Task: estimate the r²SCAN+rVV10 result for the band of the antisymmetric Si-O stretch of O bonded to two Si (one mode per cell) at the reacting site after the step O-SiMe3* + SiH2Cl2 → O-SiH2Cl* + SiMe3Cl (earlier: SiMe3(NMe2) binds at O-H and loses NMe2 as HNMe2) on OH-terminated α-cristobalite SiO$_2$(101) with 4.9 single Si-OH groups per nm² (supercell cross-section 1.6 nm²) (remark: the product may have lower forms).
Answer: average length of the stretching bonds 1.613 Å and Cartesian interatomic force constant along the bond 27.6 eV/Å²

Task: estimate the PBEsol result for the band of the antisymmetric Hf-O stretch of OH bonded to two Hf (one mode per cell) at the reacting site before the step O-H* + O-HfCl3* → (O)2HfCl2* + HCl (earlier: HfCl4 binds at O-H and loses Cl as HCl) on a-HfO$_2$ with 6.7 surface OH sites per nm² (supercell cross-section 1.2 nm²) (remark: one small patch, and a learned potential made the glass).
Answer: average length of the stretching bonds 2.116 Å

Q: What does rev-vdW-DF2 give for the band of the antisymmetric Si-N stretch of NH bonded to two Si (one mode per cell) at the reacting site after the step N-H* + MoCl5 → N-MoCl4* + HCl on β-Si3N4(0001) with 6.0 NH2 and 6.0 NH per nm² (1.5 nm² cell) (remark: other bonds also changed, which the equation doesn't show; the product may have lower forms)?
A: The average length of the stretching bonds is 1.718 Å.